Simulation summary

[r2SCAN meta-GGA] interface between Sn3Hf and amorphous ZrO2 (remark: a learned potential made the glass; this method failed a lab check: effective work function on HfO₂): effective work function of the metal on the dielectric = 3.946 eV
[r2SCAN meta-GGA] interface between Cu3Fe and amorphous ZrO2 (remark: a learned potential made the glass; this method failed a lab check: effective work function on HfO₂): effective work function of the metal on the dielectric = 4.074 eV
[r2SCAN meta-GGA] interface between crystalline Cr3V and amorphous ZrO2, with 7 interfacial O atoms per nm² (remark: a learned potential made the glass; this method failed its lab check): effective work function of the metal on the dielectric = 4.247 eV
[r2SCAN meta-GGA] interface between InNb and amorphous HfO2 (remark: a learned potential made the glass; this method failed a lab check: effective work function on HfO₂): effective work function of the metal on the dielectric = 3.879 eV
[r2SCAN meta-GGA] interface between largely disordered Zr3Ni and amorphous Al2O3, with 7 interfacial O atoms per nm² (remark: a learned potential made the glass; this method failed its lab check): effective work function of the metal on the dielectric = 3.299 eV
[r2SCAN meta-GGA] largely disordered NbSc on amorphous HfSiO4 with 4.5 O/nm² between them (remark: a learned potential made the glass; this method failed its lab check): effective work function of the metal on the dielectric = 3.899 eV
[r2SCAN meta-GGA] crystalline Hf3Pd on amorphous ZrO2 (remark: a learned potential made the glass; this method failed its lab check): effective work function of the metal on the dielectric = 3.558 eV
[r2SCAN meta-GGA] interface between largely disordered RhTi and amorphous ZrO2 (remark: a learned potential made the glass; this method failed its lab check): effective work function of the metal on the dielectric = 3.701 eV
[r2SCAN meta-GGA] crystalline MoAlN2 on amorphous HfO2 (remark: a learned potential made the glass; this method failed its lab check): effective work function of the metal on the dielectric = 3.743 eV
[r2SCAN meta-GGA] interface between LuW and amorphous Al2O3 (remark: a learned potential made the glass; this method failed a lab check: effective work function on HfO₂): effective work function of the metal on the dielectric = 3.432 eV
[r2SCAN meta-GGA] interface between crystalline NbOs and amorphous HfO2, with 7 interfacial O atoms per nm² (remark: a learned potential made the glass; this method failed its lab check): effective work function of the metal on the dielectric = 4.406 eV
[r2SCAN meta-GGA] interface between crystalline Cr and amorphous Al2O3 (remark: a learned potential made the glass; this method failed its lab check): effective work function of the metal on the dielectric = 4.060 eV
[r2SCAN meta-GGA] interface between crystalline V3NbC4 and amorphous HfO2, with 2 interfacial O atoms per nm² (remark: a learned potential made the glass; this method failed its lab check): effective work function of the metal on the dielectric = 4.983 eV
[r2SCAN meta-GGA] crystalline TaTi on amorphous Al2O3 with 7 O/nm² between them (remark: a learned potential made the glass; this method failed its lab check): effective work function of the metal on the dielectric = 3.724 eV
[r2SCAN meta-GGA] interface between SrZr and amorphous ZrO2 (remark: a learned potential made the glass; this method failed a lab check: effective work function on HfO₂): effective work function of the metal on the dielectric = 3.569 eV
[r2SCAN meta-GGA] interface between crystalline TaZrN2 and amorphous HfO2 (remark: a learned potential made the glass; this method failed its lab check): effective work function of the metal on the dielectric = 4.062 eV
[r2SCAN meta-GGA] interface between crystalline NbC and amorphous HfO2, with 4.5 interfacial O atoms per nm² (remark: a learned potential made the glass; this method failed its lab check): effective work function of the metal on the dielectric = 3.853 eV
[r2SCAN meta-GGA] Rh3Mo on amorphous SiO2 (remark: a learned potential made the glass): effective work function of the metal on the dielectric = 4.504 eV, workfunction of the detached gate metal = 4.595 eV, work of separation W_sep without relaxation = 0.713 J m⁻²
[r2SCAN meta-GGA] interface between crystalline AlNb and amorphous ZrO2 (remark: a learned potential made the glass; this method failed its lab check): effective work function of the metal on the dielectric = 3.784 eV
[r2SCAN meta-GGA] crystalline W3TiC4 on amorphous HfSiO4 with 7 O/nm² between them (remark: a learned potential made the glass; this method failed its lab check): effective work function of the metal on the dielectric = 4.896 eV
[r2SCAN meta-GGA] crystalline RuW on amorphous HfO2 with 4.5 O/nm² between them (remark: a learned potential made the glass; this method failed its lab check): effective work function of the metal on the dielectric = 4.604 eV
[r2SCAN meta-GGA] crystalline Nb3MoC4 on amorphous Al2O3 with 2 O/nm² between them (remark: a learned potential made the glass; this method failed its lab check): effective work function of the metal on the dielectric = 5.361 eV
[r2SCAN meta-GGA] Ni on amorphous Al2O3 (remark: a learned potential made the glass; this method failed a lab check: effective work function on HfO₂): effective work function of the metal on the dielectric = 4.542 eV
[r2SCAN meta-GGA] interface between crystalline Ti3Ag and amorphous HfO2, with 2 interfacial O atoms per nm² (remark: a learned potential made the glass; this method failed its lab check): effective work function of the metal on the dielectric = 3.679 eV
[r2SCAN meta-GGA] interface between crystalline NiTc and amorphous HfO2, with 4.5 interfacial O atoms per nm² (remark: a learned potential made the glass; this method failed its lab check): effective work function of the metal on the dielectric = 4.745 eV
[r2SCAN meta-GGA] Zn3Sb on amorphous Al2O3 (remark: a learned potential made the glass; this method failed a lab check: effective work function on HfO₂): effective work function of the metal on the dielectric = 3.891 eV
[r2SCAN meta-GGA] interface between Co3Sc and amorphous SiO2 (remark: a learned potential made the glass): effective work function of the metal on the dielectric = 3.581 eV, workfunction of the detached gate metal = 3.092 eV
[r2SCAN meta-GGA] crystalline Rh3Pb on amorphous HfO2 (remark: a learned potential made the glass; this method failed its lab check): effective work function of the metal on the dielectric = 4.665 eV
[r2SCAN meta-GGA] interface between NiY and amorphous Al2O3 (remark: a learned potential made the glass; this method failed a lab check: effective work function on HfO₂): effective work function of the metal on the dielectric = 3.423 eV
[r2SCAN meta-GGA] interface between IrRu and amorphous HfSiO4 (remark: a learned potential made the glass; this method failed a lab check: effective work function on HfO₂): effective work function of the metal on the dielectric = 4.768 eV
[r2SCAN meta-GGA] interface between crystalline Ru3Zr and amorphous ZrO2 (remark: a learned potential made the glass; this method failed its lab check): effective work function of the metal on the dielectric = 4.107 eV
[r2SCAN meta-GGA] crystalline MoTaN2 on amorphous HfO2 with 4.5 O/nm² between them (remark: a learned potential made the glass; this method failed its lab check): effective work function of the metal on the dielectric = 4.658 eV